ordered NbWS₃.₅Se₀.₅ (No. 156) (-1.5% strain applied along the [11̄00] axis) was studied in rev-vdW-DF2 (remark: doubtful), where its density of states within about 0.4 eV of the Fermi energy equals 0.366 states/eV per atom.